Computed values

Si dangling bond (backed by one Ge, one O and one Si) near the interface of HfO<sub>2</sub>/SiO<sub>2</sub> on Si<sub>0.5</sub>Ge<sub>0.5</sub>(001) strained to Si, 0.4 Å into the Si0.5Ge0.5 from interface 4, the lower (001) face of Si0.5Ge0.5 against SiO2, total charge 0, reaction: among the atoms of Si• + HF, a step that breaks Hf-F and forms Si-F; RPBE + transition-state theory with a kT/h prefactor (remark: one path at one site in one model; a more direct path may be much lower; the reactants have a lower arrangement; not checked against measurements); log₁₀(k<sub>f</sub> / s⁻¹) at 125 °C -4.2; log₁₀(k<sub>f</sub> / s⁻¹) at 400 °C 3.0